SSeW in Pm, two-dimensional crystal, 4L by r2SCAN+D3(BJ)-ATM (remark: doubtful) => electron affinity χ 3.83 eV
(100)-oriented TlSe-type thallium indium disulfide surface in I4/mcm, film thickness 7.7 Å by PBEsol => electron affinity χ 4.69 eV
(010)-oriented CdCl₄Na₂ surface in Pbam, film thickness 17.7 Å by BLYP => electron affinity χ 3.67 eV
(10-10)-oriented wurtzite magnesium telluride surface in P6₃mc, film thickness 7.9 Å by PBEsol => electron affinity χ 3.42 eV
(010)-oriented monoclinic gallium(III) selenide surface, film thickness 17.5 Å by PBE0@PBE => electron affinity χ 3.42 eV
copper iodide-V, two-dimensional crystal, 2L by LDA => electron affinity χ 2.63 eV [expt.: CuI (F-43m): electron affinity 2.1 eV]
diindium pentatelluride (In₂Te₅) in Cmc2₁, two-dimensional crystal, 2L by HSE06@PBE => electron affinity χ 3.87 eV
(001)-oriented N₅Sb₃ surface in Cmcm, film thickness 15.6 Å by rSCAN => electron affinity χ 5.60 eV
(100)-oriented orthorhombic magnesium silicon nitride surface, film thickness 5.3 Å by PW91 => electron affinity χ 2.58 eV
(11-20)-oriented BNbSiZr surface in R3m, film thickness 3.4 Å by WC => electron affinity χ 3.90 eV
(001)-oriented NiO₂Sr surface in Cmcm, film thickness 7.4 Å by PBEsol => electron affinity χ 3.18 eV
MoSe₆Te₂W₃, two-dimensional crystal by HSE06@PBE (remark: doubtful) => electron affinity χ 3.17 eV